First-principles data

Ni(111) (clean surface), ordered monolayer of the carboxylic acid C3H6O2 (R-COOH → RCOO* + ½ H2, R = ethyl), 5.5 molecules per nm², 2 per cell
functional: rev-vdW-DF2
remark: not checked against measurements; uncertain by about 0.2 μB
FM slab spin moment difference, coated minus uncoated: 0.2 μB per molecule

Co(0001) (clean surface), ordered monolayer of the alkyne C12H5F17 (R-C≡CH → RCC* + ½ H2, R = 1H,1H,2H,2H-perfluorodecyl), 3.17 molecules per nm², 1 per cell
functional: BEEF-vdW on rev-vdW-DF2 geometries
remark: not checked against measurements; uncertain by about 0.2 μB
FM slab spin moment difference, coated minus uncoated: -1.3 μB per molecule